Calculated properties

Crystal  System  Functional  Remark  Result
amorphous Si3N4 with 4.3 NH2 and 4.3 NH per nm²  reaction Mo(CO)6 → Mo(CO)5* + CO at a full inhibitor layer of hexafluoroacetylacetone (enol) (bound by Hhfac + NH2* → C5HO2F6* + NH3; 1.7 per nm²), 1.16 nm² cell  r2SCAN+rVV10  one patch of a glass that a learned potential made; the slab has a lower form  transition-state Mo–N distance (reacting atoms) 2.85 Å; transition-state Mo–C distance (reacting atoms) 2.94 Å
clean (110) facet of W  reaction Mo(NMe2)4 → Mo(NMe2)3* + NMe2* (Mo(NMe2)4 = tetrakis(dimethylamido)molybdenum) at a full inhibitor layer of aniline (bound by aniline → C6H6N* + ½ H2; 2.0 per nm²), less one molecule per cell,, 1.48 nm² supercell  r2SCAN+rVV10  -  transition-state Mo–N distance (reacting atoms) 2.80 Å; transition-state Mo–W distance (reacting atoms) 2.53 Å; transition-state N–W distance (reacting atoms) 2.15 Å